Nb substituting for one Cu atom at a depth of 3.5 Å in Al-terminated θ-CuAl2(001) by rev-vdW-DF2 (remark: this method missed its lab check on pure metals; a whole plane shifted sideways, so it may depend on the slab's size) => formation energy of substitutional Nb on the Cu site (referenced to the elemental solids) 1.64 eV
gas-phase abstraction reaction of Br atoms with Ga(CH3)3 to give Ga(CH2)(CH3)2 and HBr by r²SCAN-D4//ωB97X-D3(BJ) => enthalpy of reaction at 298 K 32.7 kJ/mol
third intermediate in the aqueous cleavage of the Si-Si bond of SiH2(NH2)-SiH3 (a cluster model of silicon-rich nitride) by HF2⁻, 3 further explicit waters, etchant at 1 mol/L, associative path; at this point: with the bond broken and a new group on the center by ωB97M-V/SMD//B3LYP-D4 => intrinsic atomic orbital (IAO) charge on the Si center 1.43 e, leaving Si atom charge (IAO) -0.30 e
oxygen-vacancy–sulfur complex near the interface of an amorphous HfO2 film on amorphous In2O3, 2.0 Å deep in a-HfO2, measured from interface 1 by TASK (remark: one site in one model; includes a wider rearrangement of the stack; the same calculation in HSE06 missed its lab check) => +6/+2 CTL referenced to the VBM of amorphous In2O3 1.17 eV
substitutional La on an Al site near the amorphous Al2O3/amorphous InGa3Zn2O8 interface, distance to interface 1 = 0.4 Å, in a-InGa3Zn2O8, O coordination number 5 by r2SCAN (remark: one site in one model; the glass itself may hold the carrier; includes a wider rearrangement of the stack; involves a charge at which the stack's own anions bond to each other; not converged with the cell's size) => +2/0 CTL referenced to the VBM of amorphous InGa3Zn2O8 0.72 eV
clean Si0.5Ge0.5(001)-2×1, band of the bend of SiH bonded to two Ge and Si (2 modes per cell) at the reacting site after the step Si2H6(g) → Si2H5* + H* (at the two atoms of one dimer (bare Si and bare Si)), 2.5 nm² cell by r²SCAN+rVV10 (remark: not checked against measurements; the product may have lower forms) => IIR per cell (E ⊥ surface) 0.2 km/mol
regular Si-Si bond with an added H atom near the SiO2/relaxed Si0.25Ge0.75(001) interface, Si0.25Ge0.75 side of interface 2, d = 0.7 Å by HSE06 (remark: one site in one model; the passivant doesn't stay bonded at the defect; the defect moves or rebonds away from this site; its rebonding leaves an atom further out short of a bond) => net spin moment of the cell at charge -1 0.00 μB, shortest interatomic distance from the H atom to a bonded neighbour, Si, charge state -1 1.508 angstrom, atomic charge of H in the intrinsic atomic orbital basis, charge state -1 -0.17 e
gaseous CoCp(NCMe), name: (acetonitrile)(cyclopentadienyl)cobalt by binary-encounter-Bethe (BEB) theory on Hartree-Fock orbitals with an ωB97M-V threshold (remark: not checked against measurements; a ground state's spin is unsure) => total EI cross section (50 eV) 17.5 Å², total EI cross section (70 eV) 19.0 Å², total EI cross section (100 eV) 19.0 Å², total EI cross section (200 eV) 15.8 Å², total EI cross section (500 eV) 9.77 Å², total EI cross section (1000 eV) 6.06 Å²